First-principles data

| compound | system | functional | remark | result |
|---|---|---|---|---|
| Hf0.5Zr0.5O2:Ga (6.25 cat%) in the monoclinic P21/c phase with compensating V_O on 1.56% of sites | in-plane lattice fixed to the polar phase's (001) plane at -3% biaxial strain, most stable orientation of this phase, one Hf15Zr15Ga2O63 special quasirandom structure | r²SCAN+rVV10 | - | mean Bader charge of Ga 2.01 e; mean Bader charge of Hf 2.71 e; mean Bader charge of Zr 2.67 e; mean Bader charge of O -1.34 e |
| zinc blende GaN with Ca on 4.17% of the cation sites and Hf on 4.17% of the cation sites | stress-free, one quasi-random Ga44Ca2Hf2N48 cell | r²SCAN+rVV10 | - | mean Bader charge of Ga 1.64 e; mean Bader charge of Hf 2.32 e; mean Bader charge of Ca 1.43 e; mean Bader charge of N -1.66 e |
| tetragonal (P42/nmc) ZrO2 with Ga on 12.5% of the cation sites and compensating vacancies on 3.12% of the O sites | clamped to the polar phase's (001) plane at -2% biaxial strain, in its own lowest orientation, one quasi-random Zr28Ga4O62 cell | r²SCAN+rVV10 | the tetragonal cell is distorted, and is tetragonal only on average | mean Bader charge of Ga 1.98 e; mean Bader charge of Zr 2.69 e; mean Bader charge of O -1.34 e |
| monoclinic (P21/c) Hf0.5Zr0.5O2 with Ga on 3.12% of cation sites and F on 1.56% of anion sites | fully relaxed Zr16Hf15GaO63F supercell, one special quasi-random structure | r²SCAN+rVV10 | - | mean Bader charge of Ga 2.03 e; mean Bader charge of Hf 2.72 e; mean Bader charge of Zr 2.69 e; mean Bader charge of O -1.35 e; mean Bader charge of F -0.80 e |
| GaN in the flat-layer P6_3/mmc-type hexagonal structure (planarity imposed), 8.33% of cation sites occupied by Er | fully relaxed Ga44Er4N48 supercell, one special quasi-random structure | r²SCAN+rVV10 | - | mean Bader charge of Ga 1.69 e; mean Bader charge of Er 1.94 e; mean Bader charge of N -1.71 e |
| rock salt Ga0.75Sc0.25N with Y on 4.17% of the cation sites | stress-free, one quasi-random Ga34Sc12Y2N48 cell | r²SCAN+rVV10 | - | mean Bader charge of Ga 1.70 e; mean Bader charge of Sc 1.92 e; mean Bader charge of Y 2.01 e; mean Bader charge of N -1.77 e |
| Hf0.5Zr0.5O2:Ga (6.25 cat%) in the monoclinic P21/c phase with compensating V_O on 1.56% of sites | fully relaxed Hf15Zr15Ga2O63 supercell, one special quasi-random structure | r²SCAN+rVV10 | - | mean Bader charge of Ga 2.00 e; mean Bader charge of Hf 2.72 e; mean Bader charge of Zr 2.68 e; mean Bader charge of O -1.35 e |
| polar orthorhombic (Pca21) ZrO2 with Ga on 6.25% of the cation sites and compensating vacancies on 1.56% of the O sites | (111) film at 0% biaxial strain, one quasi-random Zr30Ga2O63 cell | r²SCAN+rVV10 | - | mean Bader charge of Ga 2.01 e; mean Bader charge of Zr 2.69 e; mean Bader charge of O -1.34 e |
| ZB GaN containing 33.3% calcium and 16.7% tantalum (cation basis) | fully relaxed Ga24Ca16Ta8N48 supercell, one special quasi-random structure | r²SCAN+rVV10 | - | mean Bader charge of Ga 1.59 e; mean Bader charge of Ta 2.41 e; mean Bader charge of Ca 1.45 e; mean Bader charge of N -1.68 e |
| zinc blende GaN with Yb on 16.7% of the cation sites | stress-free, one quasi-random Ga40Yb8N48 cell | r²SCAN+rVV10 | - | mean Bader charge of Ga 1.63 e; mean Bader charge of Yb 1.92 e; mean Bader charge of N -1.68 e |
| layered hexagonal (held flat) GaN with In on 25% of the cation sites | stress-free, one quasi-random Ga36In12N48 cell | r²SCAN+rVV10 | - | mean Bader charge of Ga 1.69 e; mean Bader charge of In 1.64 e; mean Bader charge of N -1.67 e |
| Hf0.5Zr0.5O2:Ga,Sc (P21/c monoclinic), Ga on 3.12% and Sc on 3.12% of cation sites, compensating vacancies on 1.56% of O sites | fully relaxed Hf15Zr15GaScO63 supercell, one special quasi-random structure | r²SCAN+rVV10 | - | mean Bader charge of Ga 2.00 e; mean Bader charge of Hf 2.72 e; mean Bader charge of Zr 2.68 e; mean Bader charge of Sc 2.12 e; mean Bader charge of O -1.35 e |
| zinc blende GaN with B on 4.17% of the cation sites | stress-free, one quasi-random Ga46B2N48 cell | r²SCAN+rVV10 | - | mean Bader charge of Ga 1.65 e; mean Bader charge of B 2.21 e; mean Bader charge of N -1.68 e |
| wurtzite GaN with Si on 18.8% of the cation sites and compensating vacancies on 6.25% of the cation sites | stress-free, one quasi-random Ga36Si9N48 cell | r²SCAN+rVV10 | - | mean Bader charge of Ga 1.68 e; mean Bader charge of Si 3.15 e; mean Bader charge of N -1.85 e |
| wurtzite GaN alloyed with Dy at 8.33% of the cation sites | fully relaxed Ga44Dy4N48 supercell, one special quasi-random structure | r²SCAN+rVV10 | - | mean Bader charge of Ga 1.65 e; mean Bader charge of Dy 1.91 e; mean Bader charge of N -1.68 e |
| rocksalt-structured GaN with 8.33% of its cation sites taken by Mg and 4.17% by Nb | fully relaxed Ga42Mg4Nb2N48 supercell, one special quasi-random structure | r²SCAN+rVV10 | - | mean Bader charge of Ga 1.75 e; mean Bader charge of Nb 2.50 e; mean Bader charge of Mg 1.72 e; mean Bader charge of N -1.78 e |
| random zinc-blende GaAs0.917Bi0.083 alloy | - | DFT (r2SCAN) | - | mean Bader charge of Ga 0.73 e; mean Bader charge of As -0.76 e; mean Bader charge of Bi -0.36 e |
| wurtzite GaN alloyed with La at 8.33% of the cation sites | film orientation (0001), -2% biaxial strain, Ga44La4N48 simulation cell, one quasi-random structure | r²SCAN+rVV10 | - | mean Bader charge of Ga 1.65 e; mean Bader charge of La 1.84 e; mean Bader charge of N -1.67 e |
| GaN in the NaCl (B1) structure containing 20.8% scandium on the metal sites | fully relaxed Ga38Sc10N48 supercell, one special quasi-random structure | r²SCAN+rVV10 | - | mean Bader charge of Ga 1.72 e; mean Bader charge of Sc 1.93 e; mean Bader charge of N -1.77 e |
| wurtzite GaN alloyed with Y at 8.33% of the cation sites | film orientation (0001), 0% biaxial strain, Ga44Y4N48 simulation cell, one quasi-random structure | r²SCAN+rVV10 | - | mean Bader charge of Ga 1.65 e; mean Bader charge of Y 2.00 e; mean Bader charge of N -1.68 e |
| layered hexagonal (held flat) GaN with Y on 16.7% of the cation sites | clamped to the wurtzite phase's (0001) plane at -2% biaxial strain, one quasi-random Ga40Y8N48 cell | r²SCAN+rVV10 | - | mean Bader charge of Ga 1.63 e; mean Bader charge of Y 2.01 e; mean Bader charge of N -1.69 e |
| wurtzite GaN alloyed with La at 16.7% of the cation sites | film orientation (0001), 0% biaxial strain, Ga40La8N48 simulation cell, one quasi-random structure | r²SCAN+rVV10 | - | mean Bader charge of Ga 1.62 e; mean Bader charge of La 1.85 e; mean Bader charge of N -1.66 e |
| wurtzite Ga0.75Sc0.25N with Y on 2.08% of the cation sites | stress-free, one quasi-random Ga35Sc12YN48 cell | r²SCAN+rVV10 | - | mean Bader charge of Ga 1.65 e; mean Bader charge of Sc 1.89 e; mean Bader charge of Y 1.97 e; mean Bader charge of N -1.71 e |
| antipolar orthorhombic Pbca Hf0.5Zr0.5O2 with cation fractions of 3.12% gallium and 3.12% tantalum | fully relaxed Hf15Zr15GaTaO64 supercell, one special quasi-random structure | r²SCAN+rVV10 | - | mean Bader charge of Ga 2.02 e; mean Bader charge of Hf 2.73 e; mean Bader charge of Zr 2.69 e; mean Bader charge of Ta 3.04 e; mean Bader charge of O -1.35 e |
| (Zn, Si)-codoped w-GaN with Zn on 8.33% and Si on 8.33% of cation sites | film orientation (0001), -2% biaxial strain, Ga40Zn4Si4N48 simulation cell, one quasi-random structure | r²SCAN+rVV10 | - | mean Bader charge of Ga 1.68 e; mean Bader charge of Zn 1.12 e; mean Bader charge of Si 3.15 e; mean Bader charge of N -1.75 e |
| layered hexagonal (held flat) GaN with La on 33.3% of the cation sites | clamped to the wurtzite phase's (0001) plane at +1% biaxial strain, one quasi-random Ga32La16N48 cell | r²SCAN+rVV10 | - | mean Bader charge of Ga 1.55 e; mean Bader charge of La 1.87 e; mean Bader charge of N -1.66 e |
| zinc blende GaN with Zn on 4.17% of the cation sites and Si on 4.17% of the cation sites | stress-free, one quasi-random Ga44Zn2Si2N48 cell | r²SCAN+rVV10 | - | mean Bader charge of Ga 1.66 e; mean Bader charge of Si 3.14 e; mean Bader charge of Zn 1.11 e; mean Bader charge of N -1.69 e |
| wurtzite Ga0.75Sc0.25N alloyed with Gd at 12.5% of the cation sites | fully relaxed Ga30Sc12Gd6N48 supercell, one special quasi-random structure | r²SCAN+rVV10 | - | mean Bader charge of Ga 1.63 e; mean Bader charge of Gd 1.89 e; mean Bader charge of Sc 1.89 e; mean Bader charge of N -1.73 e |
| ZB GaN containing 25% magnesium and 12.5% tantalum (cation basis) | fully relaxed Ga30Mg12Ta6N48 supercell, one special quasi-random structure | r²SCAN+rVV10 | - | mean Bader charge of Ga 1.62 e; mean Bader charge of Ta 2.47 e; mean Bader charge of Mg 1.69 e; mean Bader charge of N -1.75 e |
| wurtzite GaN with Zn on 8.33% of the cation sites and Zr on 8.33% of the cation sites | (0001) film at 0% biaxial strain, one quasi-random Ga40Zn4Zr4N48 cell | r²SCAN+rVV10 | - | mean Bader charge of Ga 1.66 e; mean Bader charge of Zn 1.11 e; mean Bader charge of Zr 2.30 e; mean Bader charge of N -1.67 e |
| layered hexagonal (held flat) GaN with O on 6.25% of the anion sites and compensating vacancies on 2.08% of the cation sites | stress-free, Ga47N45O3 cell | r²SCAN+rVV10 | - | mean Bader charge of Ga 1.72 e; mean Bader charge of N -1.71 e; mean Bader charge of O -1.34 e |
| (Zn, Hf)-codoped w-GaN with Zn on 16.7% and Hf on 16.7% of cation sites | film orientation (0001), -2% biaxial strain, Ga32Zn8Hf8N48 simulation cell, one quasi-random structure | r²SCAN+rVV10 | - | mean Bader charge of Ga 1.66 e; mean Bader charge of Zn 1.11 e; mean Bader charge of Hf 2.32 e; mean Bader charge of N -1.68 e |